Q: What does PBEsol give for MgYIr2Ga2 (P-3m1, no. 164)?
A: The elastic stiffness constant C33 is 131.0 GPa, the elastic stiffness constant C44 is 62.37 GPa, the unscreened plasma energy averaged over polarisation directions is 3.956 eV, the Drude ħω_p (ab-plane component) is 4.468 eV, the c-axis Drude plasma frequency is 2.650 eV and the directionally averaged resistivity–mean free path product is 20.49 10⁻¹⁶ Ω m².

Task: estimate the r2SCAN+D3(BJ) result for Zr3S3SeTe2 (Cm) (+3% biaxial strain in the (001) plane, other dimensions held).
Answer: strain energy per atom 21.82 meV atom⁻¹ and avg. in-plane stress (+ = tension) 4.195 GPa

Q: What does rigid-ion Morse (force field) give for pyrite-type SnO2 (Pa-3) (-0.5% uniaxial strain along [111])?
A: The softest optical mode frequency at q = 0 (negative if unstable) is 127.1 1/cm.

Q: What does HSE06 give for SrSnS3 (Pnma, no. 62) (same cell size and shape as CaSnS3)?
A: The calculated min. direct gap is 1.740 eV.